At the PBE+D3(BJ) level, Li2Al2SiGe3O12 (space group P1) (remark: doubtful: it includes the strain energy of another functional's geometry) shows a formation energy per atom of -2.25 eV per atom.
According to DFT-LDA, Ta2O5 (space group Pmmn) (remark: doubtful: it includes the strain energy of another functional's geometry) has a formation energy per atom of -3.23 eV per atom. As measured, Ta2O5 (phase not stated) has a formation enthalpy of -2091.6 kJ/mol (298 K).
According to MACE-MPA-0 (machine-learned potential), ScCu2GaO4 (space group P-3m1) has a formation energy per atom of -1.97 eV per atom.
According to GGA-PBEsol, BeSiP2 (space group R3m) has a formation energy per atom of -0.31 eV per atom.
According to TPSS, ScAlPb4Nb2O12 (space group Amm2) (remark: doubtful: it includes the strain energy of another functional's geometry) has a formation energy per atom of -2.24 eV per atom.
At the GGA-PBE level, W3SiGe5 (space group Fmm2) shows a formation energy per atom of 0.01 eV per atom.
According to PET-OMat-S (machine-learned potential), TaVP2 (space group Imm2) has a formation energy per atom of -0.83 eV per atom.
At the DFT-LDA level, 9R-zinc sulfide (space group R3m) shows a formation energy per atom of -0.90 eV per atom. When ZnS (phase not stated) is measured, the formation enthalpy is -205.98 kJ/mol (298.15 K).
According to r²SCAN, SnSiO4 (space group Cmmm) has a formation energy per atom of -2.27 eV per atom.
According to DFT-LDA, Rb2BiSbAl2O7 (space group P3m1) (remark: doubtful: it includes the strain energy of another functional's geometry) has a formation energy per atom of -2.27 eV per atom.
At the MS2 level, niobium monosulfide (NbS) (space group P-6m2) (remark: doubtful: it includes the strain energy of another functional's geometry) shows a formation energy per atom of -0.99 eV per atom.
At the PBE+D3(BJ) level, a sheet of NbW2S4Se2 (space group Cm) (1-layer) shows a formation energy per atom of -0.79 eV per atom.
According to PBE+D3(BJ), ZrTiS6 (space group Pm) has a formation energy per atom of -1.26 eV per atom.
At the r²SCAN level, K4Na2MnCl8 (space group I4/mmm) shows a formation energy per atom of -2.05 eV per atom.
At the GGA-PBEsol level, Ag3NbS4 (space group P-43m) shows a formation energy per atom of -0.48 eV per atom.
At the WC level, Pb4Hf3ZrS12 (space group Pm) (remark: doubtful: it includes the strain energy of another functional's geometry) shows a formation energy per atom of -1.18 eV per atom.